Calculated properties

compound  symmetry  case  method  remark  result
zinc-blende gallium(III) arsenide  F-43m  Ag_Ga, charge state -2  HSE06 (partly with r2SCAN force constants) + T-matrix  not checked against measurements; the defect's scattering is probably a little low; a charged defect's resonance can depend on the cell's size  lowest-lying phonon scattering resonance frequency, phase-shift derived, sharp or broad 1.6 THz
GaSb (F-43m) with Si on 1.56% of the Ga sites (2.7×10²⁰ cm⁻³)  -  periodic array of neutral dopants, at the undoped r2SCAN+rVV10 lattice, no spin-orbit coupling  LAK on r2SCAN geometries  not checked against measurements; the sampled k-points may miss some valleys  Fermi level position above the CBM (pristine host, same electron density, compensating jellium) 0.348 eV
β-Si3N4(0001) with 6.0 OH/nm² and 6.0 NH/nm²  -  band of the torsion of CH3 bonded to N (mixed with the skeletal bend at Hf bonded to three N and O; 3 modes per cell) at the reacting site after the step O-H* + Hf(NMe2)4 → O-Hf(NMe2)3* + HNMe2, A_cell = 1.5 nm²  r2SCAN+rVV10  such values missed their lab check in r2SCAN+rVV10; the product may have lower forms; less sure, as it couples to atoms that were held  harmonic wave number of the lowest-energy mode in the band 315 cm⁻¹; max. harmonic freq. in the band 325 cm⁻¹
interstitial H in amorphous Ga-Zn oxide (Ga:Zn = 1:2)  -  Fermi level at the conduction band minimum, against ½H2  DFT (r2SCAN)  a learned potential made the glass; the activation energy is too high, to judge by measurements  spread (σ) between samples of the lowest formation energy plus long-range migration barrier, charge +1 0.10 eV
reaction Ru(PhEt)(chd)(g) + 5/2 (CH3)3CNH2(g) → Ru(s) + 43/4 C2H4(g) + 5/2 HCN(g)  -  PhEt: ethylbenzene, chd: 1,3-cyclohexadiene  rev-vdW-DF2  this method missed its lab check, putting depositions too far uphill  ΔE_rxn (electronic) 11.99 eV; ΔG at 200 °C with each gas at 1 bar 3.11 eV; ΔG at 300 °C with each gas at 1 bar 1.47 eV; ΔG at 400 °C with each gas at 1 bar -0.15 eV
WO3  P21/c  Be on W's site  DFT (r2SCAN)  this charge state isn't settled  net atomic charge of Be from Bader analysis, defect charge state +2 1.77 e; net atomic charge of Be from Bader analysis, defect charge state +1 1.77 e; net atomic charge of Be from Bader analysis, defect charge state -4 1.80 e
Nb at the coincidence interface of Ru(0001) with Ti-terminated TiN(111)  -  one solute atom per 1.01 nm², matched at 16:13 surface cells, rotated by 13.9°, TiN strained by 0.3% and 0.3%  RPBE  the same calculation in r2SCAN missed its lab check; an idealized interface, with no sites tried inside the TiN; the conductor would break within itself first  Rice-Wang embrittlement energy per solute atom, signed negative for embrittlers and positive for cohesion enhancers, solute ending up on the TiN fracture surface 2.15 eV
dissociation of adsorbed SiBr2Cl into adsorbed SiBrCl and Br on Mo/Si-terminated tetragonal MoSi2(110)  -  -  RPBE//rev-vdW-DF2  not checked against measurements  reaction energy at infinite separation of the adsorbed species -0.18 eV
amorphous In-Zn-O with In:Zn = 1:1  -  O atom (bonded to 4 In; 3.24 Å from the defect) at an O vacancy (charge +2; the missing O was bonded to 2 In and 2 Zn; nearest metals Zn at 2.4 Å, In at 2.5 Å, Zn at 2.7 Å, In at 2.8 Å and Zn at 2.9 Å)  LAK on r2SCAN geometries  such values missed their lab check; a learned potential made the glass  oxygen-17 quadrupolar coupling C_Q -1.65 MHz
amorphous Ga-Zn-O with Ga:Zn = 5:1  -  Ga atom (bonded to 4 O; 2.87 Å from the defect) at an O vacancy (charge +2; the missing O was bonded to 3 Ga; nearest metals Ga at 2.1 Å, Ga at 2.6 Å, Ga at 2.7 Å, Ga at 2.9 Å and Ga at 3.8 Å)  DFT (r2SCAN)  such values missed their lab check; a learned potential made the glass; includes a lasting rearrangement of the glass  C_Q(⁷¹Ga) -16.9 MHz; quadrupole asymmetry parameter η 0.27
aqueous oxidation of the Si-Si bond of SiH(OSiH3)2-SiH3 (a cluster model of silicon's native oxide) by ClO⁻  -  microsolvated by 3 additional H2O, c(etchant) = 1 mol/L, oxidation in multiple steps  r2SCAN-D4/SMD//B3LYP-D4  this method missed its lab check; the change with temperature is unreliable; only the oxidant's O transfer was searched, and its Cl transfer may be much faster  common logarithm of the transition-state theory (TST) rate per bond per second in 1 molar etchant at 80 °C 6.0
amorphous In-Ga-O with In:Ga = 1:1  -  O atom (neighbours Ga at 1.92 Å (which has 5 O), In at 2.08 Å (5 O), In at 2.10 Å (5 O)), defect-free quenched configuration #6, spectral broadening 1 eV, measured ZnO peak used as the energy calibration standard  LAK with a full core hole on r2SCAN geometries  such values missed their lab check; a learned potential made the glass  oxygen K-edge XAS onset (0.25 Mb cross-section threshold) 531.37 eV; centroid energy of the O K-edge absorption spectrum between 528 and 548 eV 538.55 eV; energy position of peak 1 of 3 in the O K-edge X-ray absorption near-edge structure 533.0 eV; O K-edge absorption peak energy (2nd of 3 peaks) 539.7 eV; position of the 3rd of 3 oxygen K-edge X-ray absorption peaks 543.4 eV
the gas-phase reaction MoH2Cp2 + cyclo[NHSiH2NHSiH2] → MoH(NHSiH2NHSiH3)Cp2  -  second reactant: a molecular model of a silazane ring of two Si; surface modeled: silicon nitride  PBE0-D3(BJ)//ωB97X-D3(BJ)  not checked against measurements; a structure keeps a stray imaginary mode  enthalpy of reaction at 298 K -1.5 kJ mol⁻¹
F/W(110) at a coverage of 7.1 atoms/nm²  -  recoil ejection of WF2 from the surface, single trajectory, E_recoil = 12.25 eV, whole-group kick of WF2 (shared ligands counted) outward along the surface normal, 10 W-W + 3 F-W anchoring bonds, W depth 1.55 Å below the highest atom, 0.85 nm² cell at 0 K  r2SCAN molecular dynamics  -  kinetic energy of the WF2 centre-of-mass motion normal to the surface after 184.49 fs 1.31 eV; kinetic energy of the WF2 centre-of-mass motion normal to the surface after 236.79 fs 0.80 eV; kinetic energy of the WF2 centre-of-mass motion normal to the surface after 302.17 fs 0.67 eV
amorphous In-Ga-Zn oxide (In:Ga:Zn = 2:1:3)  -  O atom (of a hydroxyl; neighbours Zn at 2.00 Å (which has 4 O), In at 2.14 Å (5 O), In at 2.15 Å (5 O); H at 0.980 Å; 0.98 Å from the defect) at an O vacancy with two H 3.6 and 3.9 Å away (charge +2; as one H on metal and a hydroxyl; the missing O was bonded to 1 In and 3 Zn; the metals nearest to the vacant site are Zn at 1.7 Å, Zn at 2.2 Å, Zn at 2.2 Å, In at 2.5 Å and Zn at 3.0 Å)  DFT (r2SCAN)  not checked against measurements; a learned potential made the glass; without the cell's charged background, about 0.2 eV higher per unit of positive charge; with the core hole its sign may differ  O 1s binding energy shift without final-state effects, relative to the O average in the defect-free film 1.28 eV; initial-state ΔBE(O 1s) vs. the same atom without the defect 1.61 eV
InAs:Sb (F-43m, N_Sb = 2.8×10²⁰ cm⁻³, 1.56% of As sites)  -  ordered neutral dopants, r2SCAN+rVV10 lattice parameters of the pristine host, spin-orbit coupling neglected  LAK on r2SCAN geometries  not checked against measurements  number of itinerant carriers in the host bands per dopant 0.00